Calculated properties

cadmium metasilicate [Ibam] was studied in DFT-r2SCAN, where its static dielectric constant equals 7.4.
Within r2SCANh, LiTaIrAl [F-43m] (+3% biaxial strain in the (001) plane) is found to have a calculated band gap of 0.92 eV.
KSeO2Cl [P2_1/m] was studied in DFT-r2SCAN, where its volume equals 22.5 Å³ per atom.
alpha-quartz GeO2 [P3121] was studied in DFT-HSE06, where its calculated smallest direct gap equals 5.540 eV. When GeO2 (P3121) is measured, the band gap is 6.6 eV (hexagonal, quartz type).
Within DD-r2SCANH, wurtzite aluminium nitride (-0.5% uniaxial strain along [0001]) is found to have a calculated band gap of 6.67 eV. As measured, unstrained AlN (2H, P63mc) has a band gap of 6.2 eV (direct).
In4N2PAs [Pm] (+4.5% shear strain between [010] and [001]) was studied in DFT-HSE06, where its lowest optical phonon at the zone centre (negative if imaginary) equals 43.82 cm⁻¹.
rock-salt hafnium(III) nitride was studied in DFT (LDA), where its density of states within about 0.4 eV of the Fermi level equals 0.294 states/eV per atom.
Within DFT-r2SCAN, CdGaAsSe [R3m] is found to have a lowest optical phonon at the zone centre (negative if imaginary) of 45.58 cm⁻¹.
Hf2CrIn [P4/mmm] (+1.6% uniaxial strain along [100]) was studied in rev-vdW-DF2, where its volume equals 18.9 Å³ per atom.
Within DFT-HSE06, ScRhAu2 [P4/mmm] (-1.5% uniaxial strain along [110]) is found to have a volume of 16.4 Å³ per atom.
Na2HgSiS4 [I-42m] (-3% uniaxial strain along [110]) was studied in DFT (LDA), where its energy relative to the unstrained cell equals 4.551 meV/atom and its uniaxial stress, positive in tension equals -2.011 GPa.
Within HISS, Li3UO4 [I4/mmm] is found to have a magnetic moment of 0.12 μB per atom.
BaNiSi2 [R3m] was studied in WC, where its calculated band gap equals 0.00 eV.
Within DFT-PBEsol, Ca2MgNBi [P4/mmm] is found to have a shear modulus (Hill average) of 51.35 GPa, a Young's modulus (Hill average) of 121.4 GPa, an elastic constant C11 of 127.9 GPa, an elastic constant C12 of 17.46 GPa, an elastic constant C13 of 40.44 GPa and an elastic constant C33 of 121.2 GPa.
Sr4ZnCdP2As2 [Pm] was studied in DFT-PBEsol (remark: without LO-TO splitting), where its highest zone-center phonon equals 345 cm⁻¹.
α-titanium aluminium carbide 312 was studied in PET-OMat-S (machine-learned potential), where its volume equals 12.8 Å³ per atom.